Relaxed structures from a DFT study of cleavage through a sheet of Au on Mo sites in the (100) plane of Mo (Im-3m); 2.52 Au per nm² or 1 per 4 primitive cells of the plane, neutral cell, cut between atomic planes 1.58 Å apart

They can include metastable forms, forms that only their symmetry keeps from distorting, and reference structures, such as a clean host or a free molecule. Many lattices were held, and may come from another functional. Learned potentials proposed many of the starting structures, and made any amorphous part.

A slab (1 Au and 39 Mo atoms), relaxed in r2SCAN with the first 8 atoms held:
40
Lattice="6.3028 0 0 0 6.3028 0 0 0 26.7" pbc="T T F"
Mo 1.576 1.575 12.553
Mo 4.727 1.575 12.553
Mo 1.576 4.727 12.553
Mo 4.727 4.727 12.553
Mo 0 0 14.128
Mo 3.152 0 14.128
Mo 0 3.151 14.128
Mo 3.152 3.151 14.128
Mo 1.401 1.401 6.363
Mo 4.899 1.743 6.363
Mo 4.555 4.554 6.365
Mo 1.744 4.899 6.363
Mo 3.16 0.007 7.796
Mo 3.14 3.139 7.794
Mo 0.007 3.16 7.796
Mo 6.294 6.294 7.802
Mo 1.573 1.573 9.407
Mo 4.729 1.578 9.408
Mo 1.578 4.729 9.408
Mo 4.724 4.723 9.408
Mo 0 3.15 10.963
Mo 3.15 3.149 10.955
Mo 3.15 6.302 10.963
Mo 6.301 6.3 10.968
Mo 1.58 1.579 15.731
Mo 4.726 1.576 15.73
Mo 1.576 4.726 15.73
Mo 4.727 4.727 15.731
Mo 0.001 0.001 17.235
Mo 3.153 0.001 17.25
Mo 0.001 3.153 17.25
Mo 3.152 3.152 17.293
Mo 1.552 1.551 18.903
Mo 4.755 1.552 18.901
Mo 1.553 4.755 18.901
Mo 4.754 4.753 18.903
Mo 6.298 6.297 20.23
Mo 3.154 0.005 20.251
Mo 0.006 3.153 20.251
Au 3.154 3.153 20.5

A periodic cell of the crystal with a sheet of the guest (AuMo39), relaxed in r2SCAN with its height free:
{"group": "P4/mmm", "cell": {"a": 6.303, "c": 15.775}, "sites": [["Au", "1d", 0.5, 0.5, 0.5], ["Mo", "1b", 0, 0, 0.5], ["Mo", "2e", 0, 0.5, 0.5], ["Mo", "2g", 0, 0, 0.0997], ["Mo", "2g", 0, 0, 0.2975], ["Mo", "2h", 0.5, 0.5, 0.1008], ["Mo", "2h", 0.5, 0.5, 0.303], ["Mo", "4i", 0, 0.5, 0.0996], ["Mo", "4i", 0, 0.5, 0.2991], ["Mo", "4j", 0.25, 0.25, 0], ["Mo", "8r", 0.2442, 0.2442, 0.3977], ["Mo", "8r", 0.2503, 0.2503, 0.1997]]}
